{"formula": "the aqueous reaction H2O + Ti(OH)3(OTiF2(OH)) → TiF2(OH)2 + Ti(OH)4", "case": "undissociated molecules at 1 mol/L in pure water, no explicit solvent", "xc": "r2SCAN-D4/SMD//B3LYP-D4", "remark": "checked against only a few measurements", "ΔG at 25 °C [kJ mol⁻¹]": 13.7}
{"formula": "HF + Si(OH)3(PH2) → SiF(OH)3 + PH3 (in water)", "case": "un-ionized molecules at 1 M in pure water, without explicit solvation", "xc": "LC-ωPBE-D3(BJ)/SMD//B3LYP-D4", "remark": "checked against only a few measurements; the continuum hydrates HF too weakly", "ΔG at 25 °C [kJ mol⁻¹]": -121.5}
{"formula": "H2O2 + Si(OH)3(SiH2SiH3) → H2O + Si(OH)3(OSiH2SiH3) (in water)", "case": "un-ionized molecules at 1 M in pure water, without explicit solvation", "xc": "r2SCAN-D4/SMD//B3LYP-D4", "remark": "checked against only a few measurements", "ΔG at 25 °C [kJ mol⁻¹]": -523.3}
{"formula": "reaction of H3PO4 with In(OH)2(OInCl2(H2O))(H2O) in water to give P(O)(OH)2(OInCl2(H2O)) and In(OH)3(H2O)", "case": "un-ionized molecules at 1 M in pure water, without explicit solvation", "xc": "r2SCAN-D4/SMD//B3LYP-D4", "remark": "checked against only a few measurements", "ΔG at 25 °C [kJ mol⁻¹]": 5.5}
{"formula": "HF + Hf(OH)(OSiH3)3 → SiH3(OH) + HfF(OH)(OSiH3)2 (in water)", "case": "un-ionized molecules at 1 M in pure water, without explicit solvation", "xc": "ωB97M-V/SMD//B3LYP-D4", "remark": "checked against only a few measurements; the continuum hydrates HF too weakly", "ΔG at 25 °C [kJ mol⁻¹]": -35.5, "reaction electronic energy [kJ mol⁻¹]": -32.3}
{"formula": "NH2OH + SiH(OH)3 → Si(OH)3(ONH2) + H2 (in water)", "case": "un-ionized molecules at 1 M in pure water, without explicit solvation", "xc": "ωB97M-V/SMD//B3LYP-D4", "remark": "checked against only a few measurements", "ΔG at 25 °C [kJ mol⁻¹]": -74.4, "reaction electronic energy [kJ mol⁻¹]": -73.5}
{"formula": "SiF3(AsH2) + H2O2 → SiF3(OAsH2) + H2O (in water)", "case": "un-ionized molecules at 1 M in pure water, without explicit solvation", "xc": "DLPNO-CCSD(T)/CBS//B3LYP-D4 plus ωB97M-V/SMD solvation", "remark": "checked against only a few measurements", "ΔG at 25 °C [kJ mol⁻¹]": -398.0}
{"formula": "H2O + In(OH)2(NHInF2(H2O))(H2O) = In(OH)2(NH2)(H2O) + InF2(OH)(H2O) (aqueous, left to right)", "case": "un-ionized molecules at 1 M in pure water, without explicit solvation", "xc": "PBE0-D3(BJ)/SMD//B3LYP-D4", "remark": "checked against only a few measurements", "ΔG at 25 °C [kJ mol⁻¹]": 18.1}
{"formula": "aqueous reaction S(O)2(OH)(OOH) + H16Si10 (SMILES [SiH2]1[SiH]2[SiH2][SiH]3[SiH2][SiH]1[SiH2][SiH]([SiH2]2)[SiH2]3) → H16OSi10 (SMILES O1[SiH2][SiH]2[SiH2][SiH]3[SiH2][SiH]1[SiH2][SiH]([SiH2]2)[SiH2]3) + H2SO4", "case": "un-ionized molecules at 1 M in pure water, without explicit solvation", "xc": "DLPNO-CCSD(T)/CBS//B3LYP-D4 plus ωB97M-V/SMD solvation", "remark": "checked against only a few measurements", "ΔG at 25 °C [kJ mol⁻¹]": -488.1}